Simulation summary

monoclinic Ag$_8$F$_{28}$Sc$_4$TiZn$_3$ [Pm, monoclinic] was studied in HSE06, where its computed least direct gap equals 1.10 eV.
Within r2SCAN, Mn3Fe3Ga2 [P-4m2] is found to have a mean surface energy of the equilibrium shape of 1.735 J/m², a flatness of the equilibrium shape of 1.01, an elongation of the equilibrium shape of 1, a sphericity of the equilibrium shape of 0.94 and a formation energy of a 5 nm particle of 0.079 eV per atom.
Zr6FeTe2 [P-62m] was studied in r2SCAN, where its shear modulus equals 60 GPa and its Young's modulus equals 154 GPa.
monoclinic Ba$_2$Nb$_4$O$_{18}$Ti$_3$(100) [P2$_1$/c, monoclinic] was studied in the study of adsorption in HSE06+D4 (starting from r2SCAN's structures), where its adsorption energy of CO by HSE06+D4 equals -0.38 eV.